First-principles data

* Ga6ScAlN8 [No. 12]: DFT (r2SCAN) D_calc 6.562 g/cm3, avg. NN distance rNN 2.062 Å, lattice parameter a 9.410 Å, unit-cell edge length b 4.288 Å, cell length c 8.452 Å, lattice angle β of the conventional cell 116.6 degrees
* AlGa2In3P6 [No. 21]: DFT (PBEsol) D_calc 4.252 g/cm3, avg. NN distance rNN 2.417 Å, lattice parameter a 5.650 Å, unit-cell edge length b 16.94 Å, cell length c 5.686 Å, average of the 4 shortest interatomic distances from the P site 2.453 Å